First-principles data

crystal  symmetry  case  measured  theory  remark  result
trigonal Sn₃Ge₄C  P3m1, No. 156  neutral carbon vacancy (V_C), simulation box of 32 atoms  -  DFT-r2SCAN  -  density of states within about 0.4 eV of the Fermi level 0.218 states/eV per atom
orthorhombic NbMo₃C₄  Fmm2, No. 42  -  -  DFT-r2SCAN  -  lattice constant a 5.674 Å; lattice constant b 5.901 Å; lattice constant c 10.17 Å; density 8.366 g/cm³; mean distance to the nearest neighbour 2.182 Å; mean distance from Mo to its 6 nearest neighbours 2.206 Å
trigonal K₃Nb₂BiO₉  P3̄m1, No. 164  -  -  DFT-HSE06  -  computed widest gap near the Fermi level 2.592 eV; computed gap between filled and empty levels 2.592 eV
Ni3Si2Ge2  Cm  -  -  DFT (LDA)  doubtful: it includes the strain energy of another functional's geometry  energy of mixing from Ni3Si4 and Ni3Ge4 in the R-3m structure 23.02 meV/atom
tetragonal RhNi₃Pd₂  P4/mmm, No. 123  -  -  PBEsol+DMFT  -  largest lasting moment of a d shell in the paramagnet 0.560 μB; largest instantaneous moment of a d shell 1.284 μB; mass enhancement of the quasiparticles 1.875
trigonal TaPt₂Se₆  P3̄m1, No. 164  vanadium on the tantalum site, 1 out of 4  -  r2SCAN+D3(BJ)  -  substitution energy -0.47 eV
tetragonal Zr₂NbAu  P4/mmm, No. 123  (110) surface, 9.7 Å thick  -  r2SCAN+SOC  -  surface energy 1.75 J/m2
zinc-blende Si₀.₅Ge₀.₅  F4̄3m, No. 216  sodium on the silicon site (Na_Si), 1 out of 27  -  r2SCAN+rVV10  doubtful  substitution energy 2.68 eV
monoclinic Sc₂In₃GaN₆  C2/m, No. 12  neutral gallium-on-scandium antisite defect (Ga_Sc), 36-atom supercell, referenced to the pure elements  -  r2SCAN+rVV10  -  formation energy 4.01 eV
tetragonal cesium copper tribromide  I4/mmm, No. 139  (100) surface, 11.0 Å thick  -  DFT-r2SCAN  -  ionization energy 6.02 eV
SnGe7C2  I-4m2  (100) surface, 7.4 Å film  -  DFT-HSE06  -  computed band gap 0.00 eV
β-zirconium monosilicide  Cmcm, No. 63  (100) surface, 7.5 Å thick  bulk ZrSi (phase not stated): band gap = 0 eV (metallic, no gap)  HISS  -  computed band gap 0.00 eV
Sn2Se3  R-3m  sheet, 2 layers  -  mTASK  -  density of states within about 0.2 eV of the Fermi level 0.292 states/eV per atom
monoclinic AlBrI₂  Cm, No. 8  neutral aluminum interstitial (Alᵢ), 36-atom supercell, referenced to the pure elements  -  HSE06+D3(BJ)  doubtful: it includes the strain energy of another functional's geometry  formation energy 2.61 eV
TaTi2O6  P42/mnm  -  -  PBEsol+SOC  -  net magnetic moment 0.11 μB/atom
trigonal Y₃Pt₂AgIn₃  P31m, No. 157  neutral indium interstitial (Inᵢ), 27-atom supercell, referenced to the pure elements  -  DFT-PBEsol  -  formation energy 2.69 eV